First-principles data

When MnP-type palladium monogermanide (Pnma) is calculated with DFT (PBEsol), the formation energy is -0.51 eV per atom.
We ran r2SCAN meta-GGA on monoclinic ordered NaGa0.5Al0.5SiO4 (P21) and found that its formation energy is -2.74 eV per atom.
When trigonal CaIn2Te3I2 (P3m1) is calculated with r²SCAN+rVV10, the formation energy is -0.93 eV per atom.
We ran r2SCAN meta-GGA on tetragonal BaMnGe (P4/nmm) and found that its formation energy is -0.54 eV per atom.